Computed values

r2SCAN+rVV10 run on C8H22MnSi2 (space group P-1) finished: elastic modulus c24 = -0.7 GPa, elastic modulus c25 = -1.0 GPa, elastic modulus c26 = -0.1 GPa, elastic modulus c34 = -1.6 GPa, elastic modulus c35 = 0.7 GPa, elastic modulus c36 = -0.3 GPa